First-principles data

Within DFT (r2SCAN), CaCu5-type SrCu5 (P6/mmm) is found to have a formation energy of -0.05 eV per atom.

Ni2PtP6 (P2_1, No. 4) was studied in DFT (r2SCAN), where its magnetic moment equals 0.00 μB per atom.

Ta3NiSe (P4/mmm) was studied in r2SCAN+rVV10, where its formation energy equals -0.38 eV per atom.

HgMnF6 (R-3, No. 148) was studied in hybrid DFT (HSE06), where its calculated least direct gap equals 4.47 eV.